Calculated properties

O vacancy near the o-HfO2(100)/a-SiO2 interface, at a depth of 5.7 Å inside the orthorhombic HfO2, measured from interface 2, with 3 Hf nearest neighbours by r2SCAN (remark: one site in one model; a nearby site is lower; a lower state of another sort isn't counted; the same calculation in HSE06 missed its lab check) → E_t − E_V (+2/+1, o-HfO2) 2.87 eV
chlorinated (-111) surface of monoclinic HfO2 carrying 2.3 terminal (singly bonded) and 6.9 bridging Cl per nm², C atom (bonded to H and 2 O) of intact adsorbed HCOOH, at a coverage of 0.76/nm² by r2SCAN+rVV10 → C-H bond distance 1.09 Å, smallest bonded C–O distance 1.22 Å, longest C–O bond length 1.29 Å, perpendicular height above the outermost heavy atom of the adsorbate-free substrate 1.5 Å
Ru (P6_3/mmc, #194), atomic boron adsorbed on the (0001) surface, unreconstructed, with the A step (close-packed, with a square microfacet), on the vicinal (01-19) surface with terraces 10.5 Å wide on average, between A and B steps in turn, one B per 8.1 Å of step by PBEsol (remark: the same calculation in r2SCAN+rVV10 missed its lab check) → E_terrace − E_step (total energies at the most stable site of each kind, positive if the step is preferred) 0.83 eV, change in step energy per unit length on moving B from the terrace to the step -103 meV/Å, log₁₀ of the step/terrace Boltzmann population ratio per site at 25 °C (lowest-energy site of each, dilute limit) 14.0, log₁₀ of the step/terrace Boltzmann population ratio per site at 200 °C (lowest-energy site of each, dilute limit) 8.8, log₁₀ of the step/terrace Boltzmann population ratio per site at 400 °C (lowest-energy site of each, dilute limit) 6.2
glassy GaF3, ligand transfer F* + SiHCl(CH3)2 → Cl* + SiHF(CH3)2, which hands Cl to a top Ga atom (originally bonded to 5 F), A = 1.39 nm² per surface cell by RPBE//r2SCAN+rVV10 (remark: not checked against measurements; one site of one small amorphous model) → adsorption energy of the reactant in the initial state, negative when bound 0.08 eV, energy of reaction between the separated reactants and the separated products -0.66 eV, final-state energy before desorption, relative to the separated reactants -0.23 eV, energy of the desorbed gaseous product relative to its adsorbed state -0.43 eV
bare Pt(111), etch step CF4(g) → CF3 (on 1 Pt) + F (on 1 Pt) (CF4 breaking its C-F bond), 1.07 nm² cell by r2SCAN+rVV10 (remark: its electronic state is in doubt) → ZPE(TS) − ZPE(adsorbed state) -0.09 eV, zero-point energy correction to the transition-state energy, relative to the separated reactants -0.09 eV, zero-point energy correction to the pre-reaction adsorption energy 0.01 eV, ZPVE correction to ΔE_rxn (product relative to separated reactants) -0.04 eV
amorphous 2:3:1 indium-gallium-zinc oxide, O atom (bonded to 2 In, 1 Ga and 1 Zn; 2.90 Å from the defect) at an O vacancy holding one H (charge -1; as H on metal; the missing O was bonded to 3 In and 1 Ga; nearest metals Ga at 2.0 Å, In at 2.3 Å, In at 2.3 Å, In at 2.4 Å and Ga at 2.8 Å) by r2SCAN (remark: not checked against measurements; a learned potential made the glass; it may ionize in a larger cell; metals trap two of the electrons, and in HSE06 such forms are almost never as stable as charge +1; includes a lasting rearrangement of the glass; without the cell's charged background, about 0.2 eV higher per unit of positive charge; with the core hole its sign may differ) → O 1s binding energy shift without final-state effects, relative to the O average in the defect-free film -0.40 eV, initial-state chemical shift of the O 1s XPS binding energy from the same atom's defect-free value 0.08 eV
Ce-doped polar orthorhombic Hf0.5Zr0.5O2 (Pca2₁) with Ce on 12.5% of cation sites, (001) film, -2% biaxial strain, Hf14Zr14Ce4O64 SQS cell, homogeneous polarization switching with polar and spacer layers interchanged by HSE06 on r2SCAN+rVV10 geometries (remark: not checked against measurements) → barrier height for polarization switching 35.8 meV per formula unit
AlN(0001) slab with F at three per four uppermost Al atoms, after 4.0 N per nm² were each swapped for 3 F, A = 1.00 nm² per surface cell by HSE06//r2SCAN+rVV10 (remark: a rebuilt layer, which a real surface needn't reach; the polar slab has an unscreened field) → E_VBM − E_vac for the upper half of the slab -9.10 eV